Relaxed structures from a DFT study of these cases:
- N on O's site with added H near the interface of amorphous Al2O3 on amorphous In3GaZn2O8
- N on O's site near the interface of amorphous Al2O3 on amorphous In3GaZn2O8

They can include metastable forms and reference structures, such as a clean host or a free molecule. Learned potentials proposed many of the starting structures, and made any amorphous part.

A periodic cell (Al52Ga10HIn30NO157Zn20), relaxed in r2SCAN:
271
Lattice="11 0 0 0 11 0 0 0 26.1985" pbc="T T T"
O 7.526 9.475 0.242
O 0.32 10.074 0.204
In 8.243 3.522 0.365
In 2.545 3.747 0.637
O 5.54 7.169 0.625
Zn 6.901 0.236 0.785
Zn 3.57 0.344 0.758
O 9.224 5.181 1.004
Ga 5.726 5.276 1.029
O 5.956 3.199 1.137
In 3.463 7.465 1.093
In 9.39 9.116 1.059
O 1.31 7.741 1.151
O 3.845 5.224 1.414
In 0.087 6.033 1.397
Zn 0.042 2.413 1.62
O 9.171 2.247 1.695
O 3.266 9.681 1.736
O 3.285 2.031 1.923
Zn 1.327 9.719 1.956
O 1.038 3.971 2.271
O 5.851 0.117 2.429
O 9.464 7.498 2.392
O 0.862 0.787 2.575
O 8.872 10.511 2.578
O 6.535 5.629 2.734
Zn 8.472 5.727 2.71
In 5.329 2.129 2.782
O 3.94 7.273 3.165
Zn 4.105 5.181 3.406
Ga 10.332 0.082 3.534
Ga 2.337 1.532 3.487
Zn 8.871 2.742 3.514
O 0.582 6.51 3.611
In 4.282 9.46 3.565
O 0.273 9.44 3.663
O 7.161 1.979 3.925
O 9.453 4.511 4.016
Ga 10.221 7.743 4.099
In 7.277 10.713 4.13
O 4.705 3.527 4.211
O 6.155 8.94 4.216
O 3.55 0.36 4.295
In 0.652 4.434 4.323
Zn 2.316 7.123 4.292
In 6.406 6.886 4.519
O 10.053 1.526 4.596
O 2.656 5.283 4.824
O 1.775 2.563 4.916
O 8.543 7.137 4.973
O 2.933 8.71 5.247
Zn 1.175 9.494 5.443
O 8.886 10.188 5.54
In 6.336 2.886 5.618
O 6.876 4.997 5.643
O 10.838 8.097 5.912
Zn 4.372 0.467 6.043
O 6.402 0.497 5.997
In 8.971 5.013 6.064
In 3.182 3.866 6.167
O 5.174 6.919 6.223
O 0.11 4.872 6.319
In 9.198 1.074 6.463
Zn 1.2 1.59 6.586
O 4.547 2.343 6.606
O 8.159 2.978 6.731
In 8.849 8.401 6.754
O 1.117 10.651 6.947
Zn 0.381 6.588 7.105
In 3.897 8.214 7.114
Zn 5.926 5.506 7.29
O 10.623 2.044 7.555
O 4.381 10.244 7.59
O 9.357 6.476 7.667
O 2.163 2.857 7.763
O 1.753 7.775 7.942
O 4.227 4.705 8.005
O 7.235 8.745 7.986
In 6.491 10.766 8.02
Ga 0.919 9.483 8.334
O 8.403 0.583 8.36
In 4.062 2.532 8.685
In 7.839 2.838 8.824
O 6.03 1.745 8.945
O 6.899 4.905 8.89
In 0.434 3.102 9.112
O 10.206 9.267 9.088
O 4.479 7.913 9.169
Zn 8.682 5.733 9.323
O 9.482 3.953 9.711
In 4.028 10.012 9.823
O 3.385 0.98 9.87
Zn 2.24 7.536 9.896
In 6.663 8.089 9.891
O 1.887 9.644 9.911
In 4.753 5.326 9.953
In 9.422 0.133 10.093
O 6.154 10.116 10.211
O 10.996 1.392 10.396
O 1.792 3.945 10.422
Zn 1.671 0.528 10.631
O 8.574 7.247 10.643
O 4.616 3.341 10.672
Ga 10.184 8.206 10.702
O 0.524 6.999 10.783
O 8.071 1.725 10.864
Zn 6.006 1.785 10.93
O 3.215 6.377 11.08
O 6.058 6.443 11.133
Ga 3 3.029 11.567
In 9.182 3.2 11.781
O 9.969 9.74 11.816
O 3.902 9.404 11.938
In 1.392 5.47 12.007
O 2.245 1.499 12.249
In 4.632 7.387 12.35
Zn 7.807 6.436 12.396
Zn 5.767 10.227 12.405
O 10.809 4.082 12.533
O 5.449 1.062 12.574
H 9.717 0.747 12.716
O 7.814 4.49 12.687
O 6.483 8.483 12.686
O 2.913 4.276 12.88
O 10.044 1.458 13.284
Ga 1.026 1.457 13.575
In 2.625 9.367 13.598
Ga 10.676 9.68 13.592
O 0.718 8.181 13.711
O 3.538 7.499 14.022
O 8.461 7.01 14.132
Ga 5.902 1.65 14.241
O 5.508 3.51 14.165
O 0.958 5.6 14.206
Al 7.225 4 14.282
Al 10.966 4.194 14.276
N 1.137 10.749 14.271
O 7.684 2.264 14.469
Zn 3.811 4.306 14.487
In 7.227 8.621 14.64
O 6.359 10.563 14.715
O 0.923 2.805 14.764
O 9.37 9.931 14.9
Al 0.7 7.061 15.073
O 9.518 4.372 15.245
In 9.113 1.094 15.405
O 7.091 5.299 15.494
Al 8.813 6.018 15.711
O 3.08 9.383 15.71
O 4.009 5.725 15.907
Al 3.666 7.624 15.875
O 5.634 7.638 15.948
O 5.222 1.501 16.03
O 10.206 7.241 15.998
Al 1.744 10.47 16.118
O 2.989 3.482 16.299
O 1.948 6.932 16.277
Al 6.139 0.032 16.406
Al 9.729 8.905 16.416
Al 5.683 5.808 16.474
Al 1.232 2.612 16.576
O 10.389 2.077 16.745
Al 2.35 5.195 16.677
O 8.03 8.533 16.701
O 2.022 1.053 16.781
O 7.814 0.37 16.903
O 0.278 9.709 16.908
Al 4.511 2.825 17.007
O 0.658 4.345 16.98
Al 9.755 3.746 17.189
O 5.612 4.162 17.38
O 5.467 9.803 17.434
O 8.828 5.281 17.489
Al 6.49 8.239 17.52
O 8.018 2.926 17.736
O 3.856 7.735 17.878
O 6.55 6.414 17.998
Al 7.255 4.496 18.059
O 2.579 10.245 18.265
Al 7.862 1.317 18.388
O 2.521 5.295 18.436
Al 4.055 9.386 18.373
O 4.115 1.971 18.476
Al 0.83 9.634 18.644
Al 2.484 1.077 18.693
O 1.4 2.571 18.669
Al 2.664 6.959 18.927
Al 1.053 4.391 19.034
O 10.189 3.558 19.078
O 6.409 0.656 19.175
O 1.295 8.018 19.154
O 10.115 9.133 19.227
O 6.776 8.552 19.279
O 9.273 0.946 19.386
Al 10.828 1.903 19.441
O 0.025 5.794 19.441
O 0.745 0.246 19.488
Al 7.18 6.819 19.702
O 7.47 4.761 19.848
Al 9.402 5.069 19.886
Al 10.621 7.473 19.887
Al 4.991 1.567 19.991
O 8.892 6.842 20.03
O 4.492 9.387 20.159
Al 9.431 10.39 20.235
Al 6.332 10.024 20.288
O 3.249 0.905 20.454
O 3.393 6.807 20.531
O 1.808 4.31 20.855
O 5.897 6.418 20.887
O 5.853 2.862 20.962
O 7.928 10.249 21.062
O 0.407 1.942 21.194
Al 6.103 4.661 21.291
Al 4.789 7.792 21.29
Al 0.931 0.232 21.388
O 5.508 0.395 21.395
O 2.015 9.832 21.526
Al 3.732 10.489 21.494
O 9.791 4.653 21.587
Al 2.896 5.508 21.604
O 0.09 7.473 21.61
O 10.385 10.446 21.697
O 6.122 8.816 21.991
Al 1.327 3.112 22.053
O 4.314 4.603 22.2
Al 6.453 1.713 22.287
Al 1.647 8.169 22.365
Al 0.05 5.778 22.478
O 3.575 8.291 22.576
Al 7.521 9.596 22.649
O 8.121 2.294 22.67
O 7.141 4.857 22.813
O 1.83 6.313 22.761
Al 8.78 4.093 22.936
O 2.712 2.438 22.999
O 0.584 4.055 23.302
O 3.922 10.919 23.303
O 0.961 0.448 23.41
Al 10.43 10.033 23.393
Al 4.092 3.425 23.503
O 8.951 8.926 23.455
O 6.992 0.098 23.573
O 5.535 2.401 23.681
O 9.777 5.905 23.742
O 0.708 8.829 23.849
Al 2.594 0.881 23.865
O 4.957 6.443 24.098
Al 8.475 1.482 24.236
Al 6.51 5.769 24.214
Al 4.09 7.911 24.201
Al 5.362 10.803 24.34
Al 9.207 7.399 24.393
O 9.786 0.327 24.557
O 9.297 3.37 24.577
O 7.509 7.128 24.823
O 5.326 9.103 24.823
Al 0.029 3.856 24.939
Al 0.478 0.617 25.35
O 3.965 3.4 25.293
O 2.767 8.044 25.342
O 2.299 0.632 25.546
O 7.415 1.789 25.644
Al 5.642 2.591 25.58
O 6.558 4.615 25.564
Al 0.974 8.417 25.609
O 5.144 0.766 25.826
O 10.223 7.769 25.787
Al 6.5 8.213 25.815
O 0.409 2.34 25.853
O 0.986 4.952 25.953

A periodic cell (Al52Ga10HIn30NO157Zn20), relaxed in r2SCAN:
271
Lattice="11 0 0 0 11 0 0 0 26.1985" pbc="T T T"
O 0.322 10.073 0.213
O 7.531 9.473 0.255
In 8.25 3.515 0.376
In 2.558 3.749 0.645
O 5.546 7.171 0.628
Zn 6.892 0.231 0.787
Zn 3.57 0.347 0.756
O 9.237 5.174 1.014
Ga 5.739 5.28 1.034
O 5.97 3.197 1.143
In 3.466 7.462 1.092
In 9.388 9.099 1.085
O 1.309 7.736 1.155
O 3.861 5.221 1.423
In 0.099 6.024 1.414
Zn 0.051 2.416 1.625
O 9.179 2.247 1.716
O 3.271 9.682 1.737
O 3.298 2.03 1.931
Zn 1.333 9.71 1.961
O 1.046 3.977 2.276
O 5.862 0.116 2.441
O 9.465 7.487 2.429
O 0.874 0.792 2.585
O 8.889 10.496 2.61
O 6.55 5.632 2.742
Zn 8.49 5.702 2.724
In 5.35 2.129 2.794
O 3.941 7.273 3.159
Zn 4.138 5.187 3.419
Ga 10.356 0.083 3.542
Ga 2.358 1.526 3.497
Zn 8.887 2.726 3.542
O 0.59 6.511 3.637
In 4.305 9.454 3.559
O 0.286 9.435 3.68
O 7.175 1.965 3.95
O 9.47 4.499 4.038
Ga 10.226 7.74 4.142
O 4.726 3.525 4.223
O 6.182 8.931 4.198
In 7.302 10.702 4.159
O 3.558 0.345 4.306
In 0.671 4.433 4.332
Zn 2.331 7.12 4.299
In 6.468 6.891 4.534
O 10.05 1.499 4.63
O 2.676 5.281 4.832
O 1.789 2.558 4.924
O 8.578 7.138 5.042
O 2.975 8.697 5.256
Zn 1.218 9.487 5.435
In 6.349 2.865 5.647
O 6.908 4.975 5.64
O 8.874 10.159 5.619
O 6.409 0.48 6.02
O 10.876 8.096 5.951
Zn 4.378 0.444 6.058
In 8.994 4.987 6.096
In 3.189 3.861 6.178
O 5.245 6.938 6.239
O 0.139 4.839 6.338
In 9.202 1.05 6.511
Zn 1.226 1.58 6.594
O 4.542 2.323 6.608
O 8.162 2.957 6.784
In 8.901 8.393 6.869
O 1.19 10.64 6.942
Zn 0.414 6.56 7.108
In 3.94 8.2 7.126
Zn 5.965 5.496 7.277
O 10.654 2.005 7.569
O 4.399 10.227 7.612
O 9.395 6.428 7.71
O 2.17 2.849 7.796
O 1.813 7.739 7.928
O 4.25 4.71 7.981
In 6.52 10.743 8.037
O 7.279 8.738 8.113
Ga 0.943 9.437 8.292
O 8.431 0.571 8.429
In 4.076 2.535 8.687
O 6.019 1.724 8.933
In 7.827 2.811 8.894
O 6.901 4.891 8.901
O 10.225 9.21 9.007
In 0.39 3.114 9.116
O 4.519 7.904 9.208
Zn 8.695 5.676 9.36
O 9.463 3.885 9.782
In 4.037 9.981 9.832
O 3.431 0.979 9.935
In 4.851 5.36 9.909
Zn 2.302 7.484 9.86
O 1.897 9.64 9.878
In 6.718 8.178 10.069
In 9.407 0.119 10.2
O 6.128 10.216 10.244
O 0.013 1.396 10.443
O 1.765 3.968 10.408
Zn 1.663 0.547 10.464
O 4.65 3.372 10.641
Ga 10.214 8.176 10.637
O 0.561 6.981 10.724
O 8.612 7.211 10.656
Zn 5.96 1.542 10.908
O 7.992 1.65 10.901
O 3.249 6.332 11.065
O 6.105 6.429 11.182
Ga 3.049 3.212 11.515
O 9.969 9.693 11.726
In 9.194 2.946 11.954
In 1.323 5.475 11.983
O 3.858 9.404 11.963
O 2.331 1.594 12.283
In 4.631 7.365 12.346
Zn 7.882 6.339 12.37
O 10.873 3.908 12.524
H 3.149 1.138 12.584
O 5.152 1.108 12.616
O 6.47 8.536 12.618
O 7.886 4.429 12.685
Zn 5.615 10.248 12.651
O 2.866 4.334 12.905
O 10.025 1.329 13.311
Ga 10.62 9.877 13.509
Ga 0.868 1.523 13.577
In 2.534 9.279 13.582
O 0.614 8.284 13.71
O 3.514 7.45 14.006
O 5.48 3.619 14.126
O 0.787 5.683 14.082
O 8.448 6.97 14.109
Ga 5.804 1.775 14.204
N 1.187 10.812 14.211
Al 7.227 4.031 14.268
Al 10.95 4.19 14.259
O 7.606 2.271 14.398
Zn 3.775 4.379 14.505
In 7.258 8.602 14.591
O 6.286 10.512 14.642
O 0.997 2.874 14.77
O 9.339 9.921 14.86
Al 0.633 7.108 15.027
O 9.498 4.354 15.232
In 9.106 1.119 15.29
O 7.089 5.303 15.502
Al 8.811 6.008 15.713
O 3.047 9.369 15.68
O 3.999 5.743 15.94
Al 3.644 7.621 15.864
O 5.627 7.644 15.923
O 5.182 1.52 15.976
O 10.171 7.249 16
Al 1.737 10.498 16.066
O 1.911 6.908 16.198
Al 6.107 0.035 16.324
O 2.989 3.507 16.314
Al 9.718 8.93 16.372
Al 5.681 5.823 16.474
Al 1.228 2.622 16.575
O 10.383 2.08 16.7
Al 2.329 5.208 16.696
O 8.017 8.569 16.67
O 7.776 0.411 16.805
O 2.025 1.062 16.77
O 0.275 9.727 16.868
Al 4.502 2.837 17.005
O 0.648 4.356 16.979
Al 9.744 3.731 17.18
O 5.612 4.166 17.375
O 5.451 9.823 17.395
O 8.828 5.276 17.484
Al 6.486 8.262 17.488
O 8.016 2.927 17.72
O 3.829 7.748 17.858
O 6.549 6.431 17.983
Al 7.255 4.495 18.051
Al 7.859 1.301 18.328
O 2.579 10.253 18.258
O 2.503 5.316 18.446
Al 4.054 9.398 18.358
O 4.123 1.965 18.462
Al 0.825 9.643 18.609
Al 2.483 1.079 18.682
O 1.397 2.575 18.658
Al 2.66 6.976 18.938
Al 1.038 4.396 19.035
O 10.184 3.557 19.073
O 1.285 8.027 19.133
O 6.419 0.655 19.157
O 10.112 9.14 19.204
O 9.27 0.935 19.339
O 6.769 8.57 19.251
Al 10.823 1.901 19.428
O 0.014 5.799 19.44
O 0.743 0.248 19.475
Al 7.172 6.837 19.684
O 7.465 4.767 19.837
Al 9.392 5.076 19.879
Al 10.615 7.483 19.874
Al 5.002 1.571 19.977
O 8.883 6.854 20.021
O 4.493 9.393 20.148
Al 9.431 10.393 20.216
Al 6.336 10.036 20.272
O 3.251 0.915 20.444
O 3.388 6.817 20.536
O 1.801 4.314 20.854
O 5.894 6.427 20.873
O 5.855 2.869 20.955
O 7.931 10.251 21.05
O 0.406 1.942 21.183
Al 6.105 4.67 21.284
Al 4.788 7.801 21.29
Al 0.931 0.231 21.372
O 5.513 0.402 21.381
O 2.021 9.836 21.522
Al 3.735 10.501 21.482
O 9.784 4.661 21.581
Al 2.892 5.511 21.604
O 0.092 7.481 21.598
O 10.384 10.447 21.682
O 6.123 8.822 21.982
Al 1.321 3.113 22.05
O 4.312 4.609 22.198
Al 6.455 1.72 22.282
Al 1.648 8.174 22.363
Al 0.045 5.785 22.469
O 3.575 8.291 22.579
Al 7.524 9.602 22.638
O 8.123 2.302 22.67
O 7.139 4.865 22.81
O 1.823 6.315 22.759
Al 8.781 4.103 22.938
O 2.709 2.443 23
O 0.575 4.054 23.299
O 3.926 10.927 23.294
O 0.959 0.447 23.403
O 8.952 8.933 23.448
Al 10.432 10.04 23.383
Al 4.093 3.428 23.501
O 6.991 0.102 23.565
O 5.538 2.405 23.678
O 9.773 5.915 23.735
O 0.705 8.83 23.849
Al 2.591 0.881 23.858
O 4.957 6.444 24.105
Al 8.479 1.488 24.235
Al 6.511 5.771 24.217
Al 4.089 7.913 24.204
Al 5.363 10.806 24.334
Al 9.207 7.408 24.392
O 9.788 0.33 24.553
O 9.298 3.377 24.581
O 7.509 7.133 24.823
O 5.327 9.107 24.824
Al 0.034 3.852 24.941
O 3.971 3.401 25.294
O 2.764 8.044 25.345
Al 0.478 0.612 25.352
O 2.3 0.63 25.541
O 7.42 1.788 25.645
Al 5.649 2.594 25.581
O 6.566 4.616 25.568
Al 0.969 8.418 25.612
O 5.147 0.767 25.825
O 10.217 7.773 25.793
Al 6.503 8.217 25.816
O 0.404 2.334 25.858
O 0.993 4.945 25.958

A periodic cell (Al52Ga10HIn30NO157Zn20, charge +4), relaxed in r2SCAN:
271
Lattice="11 0 0 0 11 0 0 0 26.1985" pbc="T T T"
O 0.299 10.037 0.232
O 7.535 9.458 0.277
In 8.236 3.468 0.462
In 2.575 3.791 0.638
O 5.569 7.164 0.646
Zn 6.872 0.196 0.823
Zn 3.549 0.372 0.766
Ga 5.761 5.281 1.04
O 9.234 5.13 1.073
In 3.495 7.479 1.086
In 9.392 9.103 1.099
O 6.001 3.183 1.182
O 1.338 7.713 1.165
O 3.881 5.247 1.414
In 0.09 6.03 1.389
Zn 0.078 2.486 1.614
O 3.276 9.696 1.738
O 9.226 2.242 1.81
O 3.313 2.07 1.911
Zn 1.344 9.687 1.943
O 1.065 4.042 2.277
O 9.475 7.481 2.429
O 5.862 0.12 2.501
O 0.873 0.833 2.561
Zn 8.482 5.733 2.744
O 8.885 10.505 2.66
In 5.351 2.139 2.83
O 6.547 5.644 2.792
O 4.004 7.317 3.17
Ga 2.347 1.57 3.444
Zn 4.184 5.255 3.38
Ga 10.374 0.146 3.514
In 4.37 9.54 3.52
Zn 8.976 2.729 3.635
O 0.259 9.46 3.615
O 0.6 6.554 3.704
O 7.225 1.991 3.945
O 9.549 4.522 4.123
Ga 10.214 7.778 4.133
O 4.746 3.589 4.223
In 7.344 10.742 4.214
O 3.57 0.438 4.281
In 0.716 4.495 4.338
Zn 2.375 7.202 4.274
O 6.192 8.996 4.289
In 6.428 6.951 4.543
O 10.146 1.488 4.746
O 2.671 5.367 4.822
O 1.804 2.632 4.872
O 8.551 7.156 5.039
O 3.041 8.791 5.241
Zn 1.267 9.512 5.281
In 6.496 2.833 5.677
O 6.875 4.949 5.722
O 8.845 10.218 5.736
O 10.88 8.157 5.917
Zn 4.378 0.536 6.013
O 6.388 0.546 6.036
In 3.356 3.88 5.967
In 8.956 5.081 6.074
O 5.284 7.046 6.322
Zn 1.329 1.625 6.521
O 4.649 2.412 6.611
O 0.159 4.783 6.605
In 9.472 0.98 6.68
O 0.998 10.727 6.712
O 8.399 2.94 6.797
In 8.85 8.461 6.905
Zn 0.416 6.659 7.026
In 3.99 8.379 7.144
Zn 5.881 5.522 7.291
O 2.224 3.044 7.586
O 9.36 6.487 7.63
O 4.284 10.452 7.658
O 1.858 7.805 7.83
Ga 0.892 9.447 8.048
O 10.957 1.768 8.054
O 4.22 4.824 8.093
O 7.165 8.864 8.148
In 6.444 10.867 8.056
O 8.415 0.66 8.513
In 0.448 3.776 8.539
In 4.091 2.696 8.615
O 10.184 9.103 8.681
In 7.828 2.863 8.835
O 6.876 4.837 8.908
O 5.984 1.833 8.965
Zn 8.54 5.803 9.217
O 4.301 8.234 9.334
Zn 1.106 0.955 9.494
O 9.552 4.093 9.611
O 1.677 10.06 9.594
Zn 2.394 7.517 9.715
O 2.983 1.427 9.881
In 3.773 10.353 9.876
In 4.958 5.284 10.014
In 6.588 8.392 10.099
Ga 10.19 8.185 10.319
O 5.954 10.443 10.267
In 9.108 0.238 10.389
O 8.554 7.297 10.435
O 1.425 3.926 10.46
O 0.648 7.122 10.642
O 4.565 3.371 10.718
O 10.741 1.465 10.885
O 7.965 1.992 10.938
Zn 5.953 1.799 10.973
O 3.276 6.301 10.999
O 6.102 6.543 11.157
Ga 2.839 2.925 11.301
O 9.733 9.602 11.479
In 9.365 3.394 11.6
In 1.497 5.546 11.879
O 3.684 9.623 11.943
Zn 7.976 6.542 12.189
In 4.513 7.578 12.164
O 2.208 1.4 12.316
O 6.295 8.673 12.519
Ga 0.362 1.42 12.618
O 5.315 1.274 12.708
O 8.261 4.712 12.749
Zn 5.526 10.408 12.663
O 2.735 4.066 12.847
H 2.595 1.579 13.185
O 10.735 3.075 13.178
Ga 9.917 9.303 13.374
O 8.749 7.763 13.466
O 10.42 0.231 13.603
In 2.431 9.453 13.572
O 0.359 5.709 13.659
O 3.401 7.518 13.842
O 0.572 8.524 13.808
O 5.862 3.767 14.147
Zn 4.082 4.385 14.082
Ga 6.055 1.911 14.248
O 7.89 2.267 14.412
Al 7.667 4.148 14.356
Al 10.845 4.242 14.503
In 7.129 8.503 14.533
N 1.532 0.229 14.745
O 1.572 1.468 14.74
O 6.319 10.423 14.655
Al 0.602 7.045 14.796
O 9.176 9.723 15.104
In 9.171 0.85 15.317
O 9.309 4.36 15.387
O 7.238 5.647 15.359
O 3.005 9.322 15.627
O 4.064 5.626 15.681
Al 3.609 7.535 15.699
O 0.87 4.133 15.938
O 1.925 6.725 15.876
O 10.234 7.099 15.915
O 5.595 7.607 15.862
O 5.315 1.487 15.953
Al 8.753 6.132 16.231
O 3.067 3.3 16.276
Al 5.716 5.748 16.344
Al 6.113 10.94 16.32
Al 2.425 5.037 16.4
Al 9.759 8.755 16.469
Al 1.872 10.308 16.533
O 10.441 2.067 16.552
Al 1.359 2.469 16.599
O 8.125 7.971 16.736
O 7.789 0.232 16.866
O 2.11 0.952 17.049
Al 4.55 2.715 17.007
O 0.272 9.595 17
Al 9.478 3.462 17.224
O 5.655 4.096 17.198
O 5.45 9.69 17.367
Al 6.482 8.118 17.488
O 8.76 5.1 17.69
O 3.749 7.602 17.737
O 7.881 2.766 17.77
O 6.46 6.296 17.98
Al 7.113 4.366 18.176
O 2.286 5.211 18.186
O 2.565 10.026 18.27
Al 7.808 1.12 18.389
Al 4.079 9.209 18.368
O 4.168 1.946 18.531
O 1.366 2.614 18.599
Al 2.505 1.052 18.817
Al 2.601 6.82 18.847
Al 0.795 9.523 18.777
O 10.138 3.43 18.988
O 1.227 7.86 19.131
O 6.374 0.501 19.186
Al 1.105 4.318 19.227
O 6.747 8.461 19.234
O 9.277 0.828 19.337
O 10.096 9.052 19.305
Al 10.814 1.814 19.45
O 0.797 0.216 19.483
O 10.992 5.656 19.478
Al 7.127 6.739 19.714
O 7.396 4.644 19.903
Al 9.341 4.954 19.866
Al 10.575 7.357 19.921
Al 5.015 1.466 20.048
O 8.849 6.734 19.97
O 4.465 9.263 20.139
Al 6.302 9.906 20.324
Al 9.391 10.314 20.286
O 3.377 6.661 20.435
O 3.249 0.819 20.48
O 1.877 4.215 20.875
O 5.862 6.323 20.887
O 5.856 2.751 21.018
O 7.894 10.168 21.085
O 0.429 1.917 21.161
Al 4.76 7.692 21.271
O 5.479 0.278 21.413
Al 6.07 4.566 21.36
Al 0.924 0.191 21.451
O 1.971 9.743 21.484
Al 3.713 10.367 21.527
O 9.758 4.577 21.573
Al 2.916 5.459 21.638
O 0.029 7.402 21.63
O 10.362 10.429 21.716
O 6.11 8.717 21.951
Al 1.336 3.041 22.104
O 4.32 4.541 22.228
Al 6.466 1.591 22.355
Al 1.595 8.114 22.375
Al 0.011 5.716 22.493
O 3.553 8.218 22.537
O 8.126 2.239 22.706
O 1.802 6.261 22.735
Al 7.474 9.523 22.684
O 7.122 4.807 22.845
O 2.725 2.399 23.032
Al 8.758 4.049 22.958
O 0.56 4.012 23.297
O 3.892 10.838 23.324
O 0.975 0.431 23.36
Al 10.389 9.993 23.415
Al 4.112 3.369 23.542
O 8.929 8.883 23.478
O 6.94 0.037 23.564
O 5.537 2.328 23.722
O 9.745 5.842 23.752
Al 2.589 0.835 23.881
O 0.684 8.798 23.854
O 4.947 6.405 24.092
Al 6.503 5.737 24.242
Al 4.09 7.881 24.188
Al 8.543 1.527 24.299
Al 9.205 7.35 24.419
Al 5.338 10.772 24.371
O 9.806 0.304 24.574
O 9.289 3.329 24.61
O 7.506 7.096 24.839
O 5.338 9.062 24.814
Al 0.022 3.829 24.95
O 3.991 3.373 25.325
O 2.766 8.029 25.329
Al 0.464 0.587 25.398
O 2.272 0.581 25.553
Al 5.664 2.561 25.617
O 6.573 4.588 25.596
Al 0.974 8.382 25.617
O 7.438 1.748 25.692
O 10.229 7.717 25.815
Al 6.518 8.199 25.825
O 5.147 0.734 25.864
O 0.397 2.316 25.863
O 0.984 4.935 25.942
